DFT (r2SCAN) gives the (110) surface of Ca3Ga2Si3O12 in Ia-3d (remark: may be polar) a surface energy of 1.98 J/m².
anisotropic Eliashberg theory in r²SCAN gives Ti4N5 in I4/m a superconducting temperature by anisotropic Eliashberg theory in r2SCAN of 15.7 K.
DFT (r2SCAN) gives a (0001)-oriented PrGeO surface in R-3m (remark: 4f levels left out) an ionization potential of 2.93 eV.
r²SCAN0 predicts that DyTiSbO6 in P312 (remark: 4f levels left out) has a calculated least direct gap of 6.07 eV and a calculated band gap with spin-orbit coupling of 5.90 eV.
r²SCAN+D4 predicts that Hf2Se3S3 in Pm has a lattice thermal conductivity along a at 300 K by the Boltzmann equation in r2SCAN of 6.91 W/(m K), a lattice thermal conductivity along b at 300 K by the Boltzmann equation in r2SCAN of 16.48 W/(m K), a lattice thermal conductivity along c at 300 K by the Boltzmann equation in r2SCAN of 0.98 W/(m K), a share of the heat-carrying phonons' scattering that is by four-phonon collisions at 300 K by the Boltzmann equation in r2SCAN of 6.6 %, a free path beyond which half of the heat is carried at 300 K by the Boltzmann equation in r2SCAN of 72.8 nm and a mean lattice thermal conductivity with one isotope of each element at 300 K by the Boltzmann equation in r2SCAN of 8.21 W/(m K).
Experiment gives Mg2SiO4 (Fd-3m) a density of 3.56 g/cm³ (ringwoodite). Experiment gives Mg2SiO4 (forsterite, Pnma) a band gap of 8.7 eV (300 K, normal-incidence specular reflectance). hybrid DFT (HSE06) gives spinel Mg2SiO4 a calculated least direct gap of 7.00 eV, a density of 3.57 g/cm³ and an energy above competing phases of 67 meV/atom.
r²SCAN+rVV10 gives InSiS3 in R-3 a density of 3.65 g/cm³, an energy above competing phases of -4 meV/atom and a cohesive energy of 4.08 eV/atom.
r²SCAN+rVV10 predicts that Cu2CdGeTe2Se2 in Fmm2 has a volume of 25.4 Å³ per atom.
r²SCAN+rVV10 predicts that the (110) surface of In4SbTe3 in Pm-3m has a work function of 4.46 eV.
phonons alone in r²SCAN, at 300 K predicts that Zr4Ga2S in C2/m has a mean free path of electrons at 300 K in r2SCAN of 3.9 nm.
DFT (r2SCAN) gives FeAlSi in I4mm a shear modulus of 105 GPa and a Young's modulus of 259 GPa.
DFT (r2SCAN) gives a (131)-oriented Fe2Ni surface in Cmcm a surface energy of 2.23 J/m².
DFT (r2SCAN) gives Mg2MnGa3 in Cmcm a ratio of the second-greatest to the greatest of the three principal plasma energies of 0.87, a share of sunlight that a flat surface absorbs of 34 %, a transmittance of daylight through a film 200 nm thick of 0.00 %, a plasmonic quality −ε1/ε2 at 555 nm of 0.27, a reflectance at 555 nm of 63 % and a contrast of the reflectance between polarisations at 555 nm of 13 points.
the Wannier-Mott model (on r²SCAN's masses and permittivity) predicts that Ga2TeSe2 in Cc has a binding energy of the exciton by the Wannier-Mott model of 0.0133 eV and a radius of the exciton by the Wannier-Mott model of 58.0 Å.
DFT (r2SCAN) predicts that TbCoSi3 in I4mm has a resistivity at 300 K of 22.0 μΩ cm.
r²SCAN+rVV10 gives Tb4Se5 in I4/m a volume of 26.0 Å³ per atom.
DFT (r2SCAN) predicts that Rh2O3(II)-type Al2O3 has a calculated Kane energy of the transition across the least direct gap of 4.31 eV.
phonons alone in r²SCAN, at 300 K gives CaPd2Ga in P6_3/mmc a mean free path of electrons at 300 K in r2SCAN, with any correction for spin-orbit coupling of 10.2 nm and a phonon-limited resistivity at 300 K in r2SCAN, with any correction for spin-orbit coupling of 11.48 μΩ cm.
DFT (r2SCAN) predicts that Ca6SnO8 in Fm-3m has an energy of formation of -2.98 eV per atom.
r²SCAN+rVV10 gives the (10-11) surface of RbBiS2 in R-3m a surface energy of 0.42 J/m².
Measurements on ThGe2 (Cmcm) find a density of 8.66 g/cm³ (ZrSi2 type, X-ray). DFT (r2SCAN) predicts that ThGe2 in Cmcm has a density of 8.86 g/cm³, an energy above competing phases of 23 meV/atom, a cohesive energy of 5.22 eV/atom and a states at Fermi level of 0.33 per eV per atom.
hybrid DFT (HSE06) predicts that wolframite InTaO4 in P2/c has a lattice thermal conductivity along a at 300 K by the Boltzmann equation in HSE06 of 12.06 W/(m K), a lattice thermal conductivity along b at 300 K by the Boltzmann equation in HSE06 of 9.06 W/(m K), a lattice thermal conductivity along c at 300 K by the Boltzmann equation in HSE06 of 15.34 W/(m K), a free path beyond which half of the heat is carried at 300 K by the Boltzmann equation in HSE06 of 46.6 nm, a mean lattice thermal conductivity with one isotope of each element at 300 K by the Boltzmann equation in HSE06 of 12.17 W/(m K) and a share of the heat-carrying phonons' scattering that is by four-phonon collisions at 300 K by the Boltzmann equation in HSE06 of 3.7 %.
derived from Eliashberg theory (on r²SCAN's linear response, with PBEsol's spin-orbit correction) predicts that LiSb2Te4 in R-3m has a depairing current density without defects of 0.61 MA/cm².
DFT (r2SCAN) predicts that Ta2Al4C5 in R-3m has a least plasma energy over polarisations of 0.97 eV, a ratio of the second-greatest to the greatest of the three principal plasma energies of 1, a share of sunlight that a flat surface absorbs of 59 %, a transmittance of daylight through a film 10 nm thick of 46 %, a plasmonic quality −ε1/ε2 at 633 nm of 0.00 and a reflectance at 633 nm of 29 %.